DFT results

When CuAuMg6Zn4 (Imm2) is calculated with r2SCAN (remark: doubtful: the cell and its end members may not have kept one structure), the ΔH_mix relative to AuMg3Zn2 (Amm2) and CuMg3Zn2 (Amm2) is 6.461 meV per atom.